Simulation summary

## tetragonal ZrTa2Al4 (space group I4/mmm, No. 139)
OFR2 results
N(E) within ~0.4 eV of E_F: 0.415 states/eV per atom

## delta′-niobium mononitride (space group P63/mmc, No. 194), Pt substituting for Nb (PtNb), 1 out of 18
DFT-r2SCAN results
N(E) within ~0.4 eV of E_F: 0.220 states/eV per atom

## tetragonal La2IrAu3Ga4 (space group P-4m2, No. 115)
r²SCAN+rVV10 results
N(E) within ~0.4 eV of E_F: 0.504 states/eV per atom

## monoclinic La4BiAs2 (space group P21/m, No. 11), neutral As self-interstitial (As_i), 28 atoms/cell
DFT-r2SCAN results
N(E) within ~0.4 eV of E_F: 0.693 states/eV per atom

## TaNb14Mo (space group P4/mmm), neutral Nb vacancy (site 2 of 5), 32-atom cell
AM05 results
N(E) within ~0.4 eV of E_F: 1.259 states/eV per atom

## monoclinic LaPtGeSi (space group P21/m, No. 11), As substituting for Ge (AsGe), 1 out of 8
DFT-PBEsol results
N(E) within ~0.4 eV of E_F: 0.345 states/eV per atom

## tetragonal TaMoN (space group P4/nmm, No. 129)
HISS results
N(E) within ~0.4 eV of E_F: 0.207 states/eV per atom

## A15 Mo3Ge, W substituting for Mo (WMo), dopant: W, 4.17%
r²SCAN+D3(BJ) results
N(E) within ~0.4 eV of E_F: 0.473 states/eV per atom

## monoclinic In6AlP3As4 (space group Cm, No. 8)
DFT-HSE06 results
N(E) within ~0.4 eV of E_F: 0.363 states/eV per atom

## hexagonal Ta2MoN3 (space group P-6m2, No. 187)
DFT-PBEsol results
N(E) within ~0.4 eV of E_F: 0.339 states/eV per atom

## rhombohedral Zr5S8 (space group R-3m, No. 166), Cl substituting for S (ClS) (4-fold site), 1 out of 32
DFT-r2SCAN results
remark: doubtful: the cells may differ in a second way, such as a distortion that only some of them made, so their differences needn't come from the stated change
N(E) within ~0.4 eV of E_F: 0.352 states/eV per atom

## hexagonal LaRh6Si4 (space group P-6m2, No. 187), As substituting for Si (AsSi) (8-fold site), 1 out of 12
DFT-HSE06 results
N(E) within ~0.4 eV of E_F: 0.261 states/eV per atom

## Sr2Au3Zn4Sn (space group P-4m2), neutral Au vacancy (4-fold site), 30-atom cell
DFT-HSE06 results
N(E) within ~0.4 eV of E_F: 0.371 states/eV per atom

## rhombohedral Pt5Cu3 (space group R-3m, No. 166)
DFT-r2SCAN results
N(E) within ~0.4 eV of E_F: 0.692 states/eV per atom

## orthorhombic Mg4NiRhCo2Sb4 (space group I222, No. 23)
DFT-HSE06 results
N(E) within ~0.4 eV of E_F: 0.264 states/eV per atom
spin polarisation in the vicinity of the Fermi level: 4.53 %
highest spin magnetic moment among all atomic sites: 1.652 Bohr magnetons

## tetragonal Pt2CuGa (space group P4/mmm, No. 123)
DFT-r2SCAN results
N(E) within ~0.4 eV of E_F: 0.226 states/eV per atom
G_VRH: 77.82 GPa
VRH Young's modulus: 208.1 GPa
c11: 307.4 GPa
c12: 168.5 GPa
c13: 174.3 GPa